1. AlGaAsN (Pmm2): DFT (PBE) average volume per atom 16.9 Å^3/atom
2. rhombohedral InGaAsSb (R3m), (11-20) face, 8.8 Å film: DFT (PBE) CBM depth below vacuum 3.97 eV
3. hexagonal close-packed ruthenium metal, (10-10) face, 14.1 Å film: DFT (PBE) workfunction 4.79 eV [lab value: work function 4.6 eV (single crystal, (10-10) face, recommended from several methods)]
4. rhombohedral indium aluminum antimonide InAl4Sb5 (R3m), (11-20) face, 6.7 Å film: revPBE (remark: doubtful: it includes the strain energy of another functional's geometry) surface energy per unit area 0.47 J/m2
5. monoclinic scandium gallium aluminum nitride ScGa4Al3N8 (Pm), neutral V_N center (site 1 of 8), 32-atom cell: DFT (PBEsol) total magnetization of the cell 0.948 μ_B, maximum local spin moment 0.123 μ_B
6. trigonal Nb-Mo compound NbMo2 (P-3m1), neutral V_Nb center, 27-atom cell: DFT (PBEsol) DOS near EF (about ±0.4 eV) 0.675 states/eV per atom
7. monoclinic Sn4S5Se3 (Pm), I_Se center (site 3 of 3), 1 in 6: PBE+D3(BJ) unit-cell parameter a 6.495 angstrom, lattice parameter b 3.758 angstrom, lattice parameter c 12.03 angstrom, mean distance between the dopant and its 3 nearest neighbours 3.034 angstrom, volumetric strain based on volume per atom 2.889 %
8. bromargyrite (silver(I) bromide), neutral Ag_i center, 32-atom cell, Ag-rich: DFT (PBEsol) formation energy 1.67 eV
9. triclinic TiNbCN (P-1), neutral V_N center (next to 2 Nb and 4 Ti), 32-atom cell: DFT (r2SCAN) DOS near EF (about ±0.4 eV) 0.356 states/eV per atom
10. ScZnAlO4 (R3m): DFT (PBEsol) single-crystal elastic constant C33 304.6 GPa, single-crystal elastic constant C44 63.37 GPa
11. trigonal Cd2HgS2Se (P3m1), (11-20) face, 8.6 Å film: HSE06@PBE CBM depth below vacuum 4.42 eV
12. hexagonal lanthanum(III) oxide (P-3m1), Zr_La center, 1 in 12: PET-OMat-S+D3(BJ) (machine-learned potential) energy of substitution 1.21 eV
13. TiPdGe (P31m), neutral Ti vacancy, 27-atom cell, from the pure elements: DFT (PBE) (remark: doubtful: it includes the strain energy of another functional's geometry) formation energy 2.04 eV
14. orthorhombic PtPdGeSi (Pmc2_1): PET-MAD-S 1.6 (machine-learned potential) bulk modulus B 148 GPa
15. tetragonal SrAgSF (P4/nmm), Bi_Sr center, 1 in 8: DFT (PBEsol) unit-cell parameter a 4.029 angstrom, lattice parameter c 8.983 angstrom, mean distance between the dopant and its 4 nearest neighbours 2.672 angstrom, volumetric strain based on volume per atom 0.287 %
16. tetragonal indium gallium aluminum arsenide InGa2AlAs4 (P-4m2), neutral V_In center, 64-atom cell, from the pure elements: PW91 (remark: doubtful: it includes the strain energy of another functional's geometry) formation energy 2.33 eV
17. cubic magnesium cadmium oxide Mg3CdO4 (P-43m): DFT (PBEsol) E_f -2.21 eV/atom
18. Zr2TeSe3, freestanding sheet: MACE-MPA-0 (machine-learned potential) E_f -1.23 eV/atom
19. cubic gallium(III) arsenide, (110) face, 14.1 Å film: PW91 VBM depth below vacuum 4.84 eV [lab value: ionisation energy 5.4 eV (single crystal, (110) face, cleaved surface, photoelectric yield spectra)]
20. monoclinic Bi3SbTe6 (Cm), freestanding sheet, 1 layer: r2SCAN+D4 me* 0.11 m0
21. monoclinic iridium platinum silicide IrPtSi2 (P2_1/m): SevenNet-0 (machine-learned potential) bulk modulus B 149 GPa
22. cubic niobium aluminum telluride Nb4AlTe8 (F-43m), (001) face, 5.6 Å film: SevenNet-0 (machine-learned potential) surface energy per unit area 0.12 J/m2
23. orthorhombic Ta-Nb-Ru compound Ta2NbRu9 (Cmmm), Pt_Ru center (site 2 of 4), 5.56% Pt: DFT (r2SCAN) DOS near EF (about ±0.4 eV) 0.997 states/eV per atom
24. trigonal Zn6S2Se3Te (P3m1), neutral V_Zn center (site 5 of 6), 36-atom cell, from the pure elements: DFT (PBEsol) formation energy 1.55 eV